First-principles data

crystal, space group, theory, computed electronic band gap [eV]
CaTiN2, I-42d, mTASK, 3.76
AgIn2PS2, I-4m2, r²SCAN+D3(BJ), 0.57